DFT results

Formula  Space group  Method  Result
CuAu2Zn6  Immm  r2SCAN  mean Bader basin volume (Cu) 14.7 Å³; mean Bader basin volume (Au) 21.8 Å³; mean Bader basin volume (Zn) 13.9 Å³
Br6Cs2GeMn  #225  HSE06  computed least direct gap 2.86 eV
BaIn2Te4  #66  r2SCAN+rVV10  mean Bader charge (Ba) 1.45 e; mean Bader charge (In) 0.83 e; mean Bader charge (Te) -0.78 e
As3Ca2Mg5N2  #139  r2SCAN  interband ε2 (0.5 eV) 15; interband ε2 (0.75 eV) 9.2; interband ε2 (1 eV) 7.7; interband ε2 (1.25 eV) 4.1; interband ε2 (1.5 eV) 2.6; interband ε2 (2 eV) 0.62
BaCuSn2  #65  r2SCAN  formation energy -0.45 eV per atom
H8Yb3  #162  HSE06  computed band gap 0.16 eV
ordered CsYbSb0.5P0.5  #99  r2SCAN+rVV10  wavelength (dip in reflectance) 720 nm; reflectance (dip in reflectance) 17 %
HfZr5  #191  r2SCAN  field gradient Vzz (Hf) -5.56 ×10²¹ V/m²; field gradient's asymmetry (Hf) 0.00; quadrupole coupling size (Hf) 453 MHz; highest NQR line (Hf) 97.0 MHz
Cs2Li2NiF6  C2/m  r2SCAN+U  energy above hull 64 meV/atom; density 4.60 g/cm³
Ba2Fe7O18  #2  r2SCAN+U  nearest neighbours (Fe–O) 1.71 Å; nearest neighbours (Ba–O) 2.73 Å
antimony(III) fluoride  #148  r2SCAN+rVV10  nearest neighbours (Sb–F) 1.96 Å
InO6Y3  #36  r2SCAN+SOC  valence spin splitting 11 meV; conduction spin splitting 0.00 meV
Cu3Sn  I4/mmm  r2SCAN  states at the Fermi level 0.22 per eV per atom
F9O3V4  #1  r2SCAN+U shifted to the HSE06 gap  refractive index at long wavelengths 1.80; electronic permittivity 3.25; refractive index at 589 nm 1.87; birefringence at long wavelengths 0.286; birefringence at 589 nm 0.365; Abbe number 12
Ge2Ni2Tm  #139  r2SCAN  formation energy -0.70 eV per atom
NaCoPaO4  Imma  r2SCAN+U  electrons per atom (filled shells, Co 3d) 7.2; band centre from the valence band top (filled shells, Co 3d) -2.61 eV; electrons per atom (filled shells, Pa 6d) 1.6; band centre from the valence band top (filled shells, Pa 6d) -3.58 eV; electrons per atom (filled shells, Pa 5f) 1.5; band centre from the valence band top (filled shells, Pa 5f) -1.96 eV